r2SCAN+rVV10 gives the band of the Mo-Cl stretch of Cl bonded to Mo (mixed with the skeletal bend at Mo bonded to Cl, two O and Si; one mode per cell) at the reacting site after the step Si-H* + MoO2Cl2 → Si-MoO2Cl* + HCl on H–Si(100)(2×1) with one Si–H bond per dimer atom (in-plane cell area of 1.2 nm²) (remark: not checked against measurements; this method's intensities are noisy on Si and Ge, and weak ones by twofold or more; the product may have lower forms) an infrared intensity per cell for polarization perpendicular to the surface of 12 km/mol.

r2SCAN+rVV10 predicts that the band of the rock of CH2 bonded to C and N (mixed with the rock of CH3 bonded to C; 2 modes per cell) at the reacting site after the step Hf(NEtMe)4 → Hf(NEtMe)3* + NEtMe* on bare α-quartz SiO2(0001), closed by siloxane bridges (in-plane cell area of 1.4 nm²) (remark: not checked against measurements; the product may have lower forms) has an infrared intensity per cell for polarization perpendicular to the surface of 1.4 km/mol.